DFT results

Compound  Symmetry  Functional  Calculated E_gap [eV]
AlZn₂NO₂  Cmc2₁, no. 36  PBE0  4.0